compound	space group	system	theory	result
Mg7Sb	P-6m2, #187	-	hybrid DFT (HSE06)	mean density of states in a window of roughly ±0.2 eV centred on EF 0.303 states/eV per atom
TiNi2In	Fm-3m	-	HSE03	mean density of states in a window of roughly ±0.2 eV centred on EF 0.656 states/eV per atom; avg. Fermi velocity vF 3.804 10⁵ m/s
Hf3Se4Te2	C2/m, #12	-	optB88-vdW	mean density of states in a window of roughly ±0.2 eV centred on EF 0.086 states/eV per atom
CaRhZn2	R3m	on the lattice of CaAgZn2	DFT (r2SCAN)	mean density of states in a window of roughly ±0.2 eV centred on EF 0.519 states/eV per atom; avg. Fermi velocity vF 4.816 10⁵ m/s; orientationally averaged unscreened plasma frequency 4.856 eV; unscreened plasma energy in the basal plane 5.521 eV; c-axis Drude plasma frequency 3.127 eV; (ρλ)_avg over directions 13.88 10⁻¹⁶ Ω m²
Ti3TaIn2	P4/mmm, #123	at 10 GPa	SOGGA11	mean density of states in a window of roughly ±0.2 eV centred on EF 0.695 states/eV per atom
LiHf4InC2	P-6m2, #187	-	DFT-PBEsol	mean density of states in a window of roughly ±0.2 eV centred on EF 0.519 states/eV per atom; Hill shear modulus 52.69 GPa; VRH-averaged elastic modulus E 132.1 GPa; single-crystal elastic constant C11 252.2 GPa; single-crystal elastic constant C12 60.59 GPa; single-crystal elastic constant C13 23.53 GPa
WRu	Cmmm	on the lattice of TaRu	r²SCAN+SOC	mean density of states in a window of roughly ±0.2 eV centred on EF 0.465 states/eV per atom; avg. Fermi velocity vF 4.181 10⁵ m/s
MoZn2Al	P4/mmm, #123	+4.5% shear strain between [100] and [001]	r²SCAN+rVV10	mean density of states in a window of roughly ±0.2 eV centred on EF 0.547 states/eV per atom; avg. Fermi velocity vF 3.796 10⁵ m/s; energy relative to the unstrained structure 10.19 meV per atom; τ_shear 5.080 GPa
PtAu	R-3m, #166	-	DFT (LDA)	mean density of states in a window of roughly ±0.2 eV centred on EF 0.592 states/eV per atom; avg. Fermi velocity vF 6.480 10⁵ m/s
TaP2 (tantalum diphosphide)	Immm, #71	-	DFT-PBEsol	mean density of states in a window of roughly ±0.2 eV centred on EF 0.120 states/eV per atom; orientationally averaged unscreened plasma frequency 1.728 eV; (ρλ)_avg over directions 80.19 10⁻¹⁶ Ω m²
Gd2MnCo2	Immm	-	DFT-PBEsol	mean density of states in a window of roughly ±0.2 eV centred on EF 1.077 states/eV per atom; spin polarization near EF 37.17 %; maximum local spin moment 7.154 μ_B
Ge2S3Te	Pm	-	HSE06+D3(BJ)	mean density of states in a window of roughly ±0.2 eV centred on EF 0.150 states/eV per atom